DFT results

crystal	functional	remark	reaction enthalpy at 298 K [eV]
reaction MoH2Cp2(g) + 4 H2(g) → Mo(s) + 5 C2H4(g)	ωB97M(2) with measured sublimation enthalpies	the same calculation in ωB97M-V missed its lab check	0.21